crystal	symmetry	method	remark	conduction-band effective mass [mₑ]
Ca4AsTe2Cl	I4/mmm	AK13	-	0.49
TlIn3F4	I4mm	r2SCAN+rVV10	-	0.32
MgCd4Se2Te3	R3m	r2SCAN	-	0.12
ScAl5N6	P31m	PBEsol	-	0.98
Pb5ZnSe6	C2/m	HSE06	doubtful	0.19
Rb2Li2OBr2	I4/mmm	BLYP+D3	-	0.38
HgMg3S2Te2	R3m	HSE06	-	0.16
Al5P2As3	I-4m2	r2SCAN+D4	doubtful	0.33
PbHg2ZnS4	I-42m	PBEsol	-	0.34
AgAlCl3Br	P1	r2SCAN	-	0.46
Zr2Pt2GaBi	I-42d	r2SCAN	-	0.84
InGa2Te2Se	Cm	PBEsol+D3(BJ)	-	0.18
MgCdZnTe3	R3m	PBEsol	-	0.10
YGaAl2N4	Cm	LDA	-	0.25
Ba3CaSe4	Pm-3m	PBEsol	-	0.40
Hf2SnS2Se4	P3m1	rVV10	-	0.49
LiAg2In3O6	C2/m	r2SCAN	-	0.40
YLuTaAsO8	I-4m2	PBEsol	-	0.53
PbMg4Te2Se3	Cm	rev-vdW-DF2	-	0.74
Na3AuTe2	R-3c	r2SCAN	-	0.32
AgCuHgGeTe4	I-4	HSEsol	doubtful: the gap is so narrow that the bands may be inverted	0.03
Mg3P2	P-3m1	WC	-	0.33
Al2CO	I-42d	r2SCAN+rVV10	-	0.37
MgGeO3	P2_1/m	LDA	-	0.38
InAl2GaSb4	I-4	PBEsol	-	0.04
In2SiGeO6	P31m	LDA	-	0.29
KRb3Cl4F4	Amm2	PBEsol	-	1.45
In4GaP5	R3m	r2SCAN	-	0.10
KGaPH	P3m1	LDA	-	0.14
Be4IrAl	F-43m	r2SCAN	-	0.20
Mg2Pb2SnS5	R3m	r2SCAN	-	0.33
CaMgAgAlS4	I-4	r2SCAN	-	0.28